Calculated properties

With LAK ΔSCF on r2SCAN geometries, we obtain for an In atom (neighbours O at 2.12, 2.17, 2.19, 2.24, 2.24 and 2.25 Å; nearest metal In at 3.19 Å; 2.73 Å from the defect) at interstitial H (charge +1; as a hydroxyl; nearest metals In at 2.7 Å, In at 2.7 Å, Ga at 2.9 Å, In at 3.6 Å and Ga at 4.0 Å) in InGaZnO4 (amorphous, low density, 5.53 g/cm³) (remark: not checked against measurements; a learned potential made the glass; without the cell's charged background, about 0.2 eV higher per unit of positive charge) a core-electron binding energy shift ΔCEBE of In 3d from the In mean in the defect-free film of 0.16 eV.